Computed values

hafnium niobium nitride (HfNbN2) (P-6) by PET-OMat-S (machine-learned potential) -> bulk modulus 254 GPa
Na2BiPO6 (R-3) by MACE-MPA-0 (machine-learned potential) -> bulk modulus 76 GPa
Cd2AsBr (R3m) by optB88-vdW (remark: doubtful: the cell is unstable against strain in DFT) -> bulk modulus 33 GPa
Y-Co-Al compound YCo4Al8 (I4/mmm) by PET-OMat-S (machine-learned potential) -> bulk modulus 127 GPa
R8 Si by GFN1-xTB (tight binding) -> bulk modulus 72 GPa; vs lab value: bulk modulus 108 GPa (Si-XII (r8), pressure derivative fixed at 5, compression)
ordered In0.8Al0.2P0.4Sb0.6 (R3m) by PET-OMAD-S+D3(BJ) (machine-learned potential) -> bulk modulus 54 GPa
molybdenum rhenium sulfide (Mo3ReS8) (P-6m2) by GFN1-xTB (tight binding) (remark: doubtful: it relaxed to a cell whose proportions differ from the given one's by over 8%) -> bulk modulus 54 GPa
molybdenum iron boride (MoFeB8) (C2/m) by PET-OMat-S (machine-learned potential) -> bulk modulus 258 GPa